We ran r²SCAN on the (100) surface of Ba6Mg5Ag (Cmmm) (9.0 Å film) and found that its surface energy γ is 0.45 J m⁻².

We ran HISS on a (010)-oriented surface of NaMn3O6 (C2/m, No. 12) (12.6 Å thick film) (remark: doubtful: it includes the strain energy of another functional's geometry) and found that its surface energy γ is 0.71 J m⁻².

We ran DFT-LDA on the (100) surface of Pb2HgS3 (C2/m) (12.0 Å film) (remark: doubtful: it includes the strain energy of another functional's geometry) and found that its surface energy γ is 0.37 J m⁻².

We ran HSE12s on the (10-11) surface of Rh4Cu (R-3m) (9.2 Å film) (remark: doubtful: it includes the strain energy of another functional's geometry) and found that its surface energy γ is 2.40 J m⁻².

We ran r²SCAN on a (11-20)-oriented surface of IrRh2Pt (R-3m, No. 166) (5.4 Å thick film) and found that its surface energy γ is 2.69 J m⁻².

We ran HSE on the (001) surface of Ca2NF (Fd-3m) (7.4 Å film) and found that its surface energy γ is 0.63 J m⁻².

We ran HSE on a (110)-oriented surface of PdNi2Al3 (P4/mmm, No. 123) (4.1 Å thick film) (remark: doubtful: it includes the strain energy of another functional's geometry) and found that its surface energy γ is 1.64 J m⁻².

When a (110)-oriented surface of B2 PtAl (8.6 Å thick film) is calculated with GGA-PBEsol, the surface energy γ is 1.18 J m⁻².